Calculated properties

## Ta2Ag2Al2C [R-3m]
r²SCAN results
ΔEf: -0.34 eV/atom

## K4Zn4H6Te3 [Cmc21]
r2SCAN+rVV10 results
ΔEf: -0.45 eV/atom